First-principles data

Formula & Symmetry & Method & Mean bond length at the Ga site for 4-fold coordination [angstrom] & Mean bond length at the Al site for 4-fold coordination [angstrom] \\
\hline
monoclinic ordered In$_{0.25}$Al$_{0.25}$Ga$_{0.5}$As$_{0.75}$Sb$_{0.25}$ & Cm, No. 8 & r2SCAN & 2.531 & 2.522 \\